{"compound": "monoclinic HfO2", "space_group": "P21/c", "system": "C on O's site next to Sn on Hf's site, on the O site with 3 Hf neighbours at a mean 2.08 Å, net spin 0 μB at charge +2 and 1 μB at charge +1, in a metastable form at charge +1", "method": "HSE06 hybrid DFT", "remark": "it has rearranged away from the named sites; one charge is never the lowest (negative U)", "mass-weighted structural difference ΔQ = (Σ m_i ΔR_i²)^½ between charge states +2 and +1 [amu^½ Å]": 4.02, "ΔR_max between charge states +2 and +1 [Å]": 0.40}
{"compound": "alpha-Al2O3", "space_group": "R-3c", "system": "interstitial tungsten, net spin 1 μB at charge -1 and 0 μB at charge -2", "method": "r2SCAN meta-GGA", "remark": "one charge is never the lowest (negative U)", "mass-weighted structural difference ΔQ = (Σ m_i ΔR_i²)^½ between charge states -1 and -2 [amu^½ Å]": 1.34, "ΔR_max between charge states -1 and -2 [Å]": 0.09}